Calculated properties

Al7BN8 (Cm), Au on Al's site, an ordered alloy, on the 4b site with 4 N neighbours at a mean 1.90 Å; DFT-HSE06; minimum stable charge q_min -2 e